Computed values

At the DFT (LDA) level, orthorhombic Ni4AuCuSn2 (Amm2) shows a formation energy of -0.15 eV/atom. According to DFT (LDA), monoclinic Cd2SrWO6 (C2/m) has a formation energy of -2.23 eV/atom.